* Sr2Y2AgAuSe2Te4 (Amm2): PBEsol cell volume per atom 27.5 Å3/atom
* rhombohedral ZrSHCl (#160), uniaxial [1-100] strain of +2.4%: PET-OMat-S+D3(BJ) (machine-learned potential) (remark: without LO-TO splitting) highest phonon wavenumber at q = 0 (without LO–TO splitting) 1347 cm^-1
* monoclinic MgZn5S2Se4 (#8), uniaxial [001] strain of -1.5%: r²SCAN+D3(BJ)-ATM average ε_∞ 5.650, long-wavelength index of refraction (isotropic average) 2.377
* orthorhombic Ge5Si3 (#38): PET-OMAD-S (machine-learned potential) (remark: without LO-TO splitting) highest phonon wavenumber at q = 0 (without LO–TO splitting) 453 cm^-1
* Ag2Au (Cmcm): r²SCAN+rVV10 computed E_g 0.00 eV
* tetragonal Cs2CaMgSb2 (#115): PBEsol computed E_g 1.21 eV
* cubic BaMgIn2 (#225): SevenNet-0 (machine-learned potential) E_f -0.26 eV per atom
* rhombohedral Rb3NbSeTe3 (#160): PBEsol (remark: doubtful) average ε_∞ 5.194, long-wavelength index of refraction (isotropic average) 2.279
* monoclinic Zn5S3Te2 (#5): r²SCAN static relative permittivity 9.8
* Ga3BNP3 (Amm2): PBEsol bulk modulus K 117 GPa
* trigonal HfTiS4 (#164), +3.6% biaxial (0001) strain at constant perpendicular cell length: SCAN+rVV10 strain-induced change in total energy 27.59 meV atom⁻¹, mean biaxial stress (tension positive) 5.842 GPa
* trigonal MgTlO6I (#149), under 16 GPa pressure: PBEsol lowest optical phonon frequency at Γ (imaginary shown as negative) 57.58 cm^-1